First-principles data

Formula & Case & Method & Remark & Free-surface segregation energy from its most stable form, which pushes one Co off its site into an interstice, in bulk CoSi2 (negative if bound) (solute on the CoSi2 fracture surface) [eV] \\
\hline
interstitial B at the coincidence interface of Si-terminated CoSi2(111) with bcc Ta(110) & A = 1.22 nm² per solute, coincidence lattice of 5:8 surface meshes, azimuthal rotation 24.7°, Ta strained by 0.5% and -1.5% & r²SCAN & not checked against measurements; an idealized interface, with no sites tried inside the Ta; it's nearly two separate defects in one place; on the faces it's nearly two separate defects; the conductor would break within itself first & -0.94 \\